First-principles data

formula	space group	case	method	remark	result	measured
ZnSiAs2 (110)/BaSiN2 (010) interface	-	-	r2SCAN+rVV10	-	interface separation energy 0.505 J m⁻²; shortest film–substrate distance 3.41 Å; interface dipole barrier 2.92 eV	-
calcium zirconate (CaZrO3)	R-3	-	r2SCAN	-	density 4.36 g/cc; energy above the convex hull of competing phases 17 meV per atom; cohesive energy 6.84 eV/atom	CaZrO3 (perovskite type, Pnma): density = 4.621 g/cm³ (X-ray cell volume)
tetragonal HfO2 (001)/KNbO3 (100) interface	-	-	r2SCAN+rVV10	-	interface separation energy 0.259 J m⁻²; shortest film–substrate distance 2.81 Å; interface dipole barrier 0.668 eV	-
β-tridymite silica	P63/mmc	(11-20)-oriented surface	r2SCAN	-	γ_surf 1.2 J m⁻²	SiO2 (quartz, P3121): surface energy = 0.76 J/m² (single crystal, (11-20) face, 298 K, double cantilever cleavage)
calcium hafnate (CaHfO3)	R-3	-	r2SCAN	-	strain ε of the best symmetry-retaining coincidence lattice with GaN(0001) 0.5 %; minimal coincident interface area (MCIA) with GaN(0001) at 2% tolerance 26 Å²; epitaxial strain on GaN(0001) (best simple symmetry-preserving lattice match) 0.5 %; epitaxial strain on GaN(0001) (best simple match) 0.5 %	-
TiO2 (112) (I41/amd)/Ta3N5 (110) heterointerface, lattice match 3	-	-	r2SCAN+rVV10 with HSE06 band edges	-	valence-band offset (TiO2 minus Ta3N5) -1.73 eV; conduction-band offset (TiO2 minus Ta3N5) -0.372 eV	-
cubic ZnS (100)/AlInAs2 (001) [zincblende (100)] heterointerface	-	-	r2SCAN+rVV10 with HSE06 band edges	-	valence-band offset (ZnS minus AlInAs2) -1.01 eV; conduction-band offset (ZnS minus AlInAs2) 0.996 eV	-
Sc6Cd2N	Fm-3m	-	r2SCAN	-	volume 20 Å³ per atom	-
V2SiO4	Pmma	-	HSE06	-	calculated band gap 2.4 eV	-
Fm-3m CaF2(110) on P42/mnm SnO2(100), fit 3	-	-	r2SCAN+rVV10 with HSE06 band edges	-	valence-band offset (CaF2 minus SnO2) -1.24 eV; conduction-band offset (CaF2 minus SnO2) 5.40 eV	-
Zn4In2O7	P63/mmc	-	r2SCAN	-	G-modulus 47 GPa; Young's modulus 127 GPa	-
Ta2Nb2P3S	P-6m2	-	r2SCAN	-	heat of formation -1.1 eV/atom	-
HfZr4Ta2Nb3Al30	I4mm	-	r2SCAN	-	energy liberated by reaction with solid Al 0.00 eV per Al atom; weight gain in the first step of aluminum uptake 0.0 %	-
ZrWSi	P-62m	-	PBEsol	-	density 10.21 g/cc; energy above the convex hull of competing phases 117 meV per atom; D(E_F) 1.09 per eV per atom	-
PrMg (100)/CaS (100) interface	-	-	r2SCAN+rVV10 with HSE06 band edges	this method failed a lab check: a barrier's change between two metals on one substrate; 4f levels left out	Schottky barrier to the conduction band 0.207 eV; Schottky barrier to the valence band 3.19 eV	-
C2/m SrBi2O4(100) on I4/mcm SrS2(112)	-	-	r2SCAN+rVV10 with HSE06 band edges	-	valence-band offset (SrBi2O4 minus SrS2) -1.59 eV; conduction-band offset (SrBi2O4 minus SrS2) -0.428 eV	-